DFT results

We ran rev-vdW-DF2 on the surface reaction AlH(CH3)2(ads) + ScI3(ads) → AlH(CH3)2I(ads) + ScI2(ads) on Al/Sc-terminated Al3Sc(111) (remark: the saddle is only one stage's, and another may be higher; DFT didn't follow the whole path) and found that its dTS(Sc-I), breaking bond is 4.06 Å, its d(Al–I) at the transition state for the incipient bond is 2.66 Å, its absolute value of the transition-state imaginary frequency, frozen slab is 22 cm-1, its Bader charge on the adsorbate in the transition state (net) is -0.68 e and its ZPE difference between transition state and initial state is 0.02 eV.